DFT results

* gaseous IrO2Br2⁻, anion of: dibromodioxoiridium: ωB97M-V//ωB97X-D3(BJ) ground-state 2S + 1 value 1
* gaseous ReF⁻, anion of: rhenium monofluoride: ωB97M-V//ωB97X-D3(BJ) ground-state 2S + 1 value 6
* gaseous SiHI2: ωB97M-V//ωB97X-D3(BJ) 2S + 1 of the lowest-energy spin state 2
* gaseous AlHCl⁻, anion of: chlorohydridoaluminium: ωB97M-V//ωB97X-D3(BJ) ground-state 2S + 1 value 1
* gaseous In(NEt2): ωB97M-V//PBE0-D3(BJ) spin multiplicity of the lowest-energy spin state 1
* gaseous [IrCl(PF3)2]2: ωB97M-V//PBE0-D3(BJ) spin multiplicity of the lowest-energy spin state 1
* gaseous V(OMe)3⁻, anion of: trimethoxovanadium: ωB97M-V//ωB97X-D3(BJ) ground-state 2S + 1 value 4
* gaseous Rh(acac)(CO)⁻, anion of: (acetylacetonato)(carbonyl)rhodium: ωB97M-V//ωB97X-D3(BJ) ground-state 2S + 1 value 2
* gaseous MnF⁺, cation of: manganese monofluoride: ωB97M-V//ωB97X-D3(BJ) ground-state 2S + 1 value 6
* gaseous WF(OH), name: fluoro(hydroxo)tungsten: ωB97M-V//ωB97X-D3(BJ) (remark: a ground state's spin is unsure) ground-state 2S + 1 value 3
* gaseous [Mo(OMe)4]2: ωB97M-V//PBE0-D3(BJ) (remark: spin-contaminated; a ground state's spin is unsure) spin multiplicity of the lowest-energy spin state 1
* gaseous Rh(C5Me5)(CO), name: carbonyl(pentamethylcyclopentadienyl)rhodium: ωB97M-V//ωB97X-D3(BJ) (remark: a ground state's spin is unsure) ground-state 2S + 1 value 1
* gaseous CuS⁻, anion of: copper monosulfide: ωB97M-V//ωB97X-D3(BJ) ground-state 2S + 1 value 1
* gaseous ZrCpCl, name: chloro(cyclopentadienyl)zirconium: ωB97M-V//ωB97X-D3(BJ) ground-state 2S + 1 value 3
* gaseous MnMe(CO)3, name: tricarbonyl(methyl)manganese: ωB97M-V//ωB97X-D3(BJ) (remark: a ground state's spin is unsure) ground-state 2S + 1 value 1
* gaseous MoBr2(CO)⁺, cation of: dibromo(carbonyl)molybdenum: ωB97M-V//ωB97X-D3(BJ) ground-state 2S + 1 value 4
* gaseous WOBr, name: bromooxotungsten: ωB97M-V//ωB97X-D3(BJ) ground-state 2S + 1 value 4
* gaseous Hf(NMe2)(OH)2⁺, cation of: (dimethylamido)dihydroxohafnium: ωB97M-V//ωB97X-D3(BJ) ground-state 2S + 1 value 1
* gaseous W(NtBu), name: (tert-butylimido)tungsten: ωB97M-V//ωB97X-D3(BJ) ground-state 2S + 1 value 3
* gaseous InCl(NEt2)⁺, cation of: chloro(diethylamido)indium: ωB97M-V//ωB97X-D3(BJ) (remark: the ion is at best metastable) ground-state 2S + 1 value 1
* gaseous YH2⁺, cation of: yttrium dihydride: ωB97M-V//ωB97X-D3(BJ) ground-state 2S + 1 value 1
* gaseous Ru(acnac)2, acnac: 4-methylamino-3-penten-2-onato: ωB97M-V//PBE0-D3(BJ) spin multiplicity of the lowest-energy spin state 3
* gaseous Mo(iPrCp)H2, name: dihydrido(isopropylcyclopentadienyl)molybdenum: ωB97M-V//ωB97X-D3(BJ) ground-state 2S + 1 value 4
* gaseous Si(CF3), name: (trifluoromethyl)silicon: ωB97M-V//ωB97X-D3(BJ) ground-state 2S + 1 value 2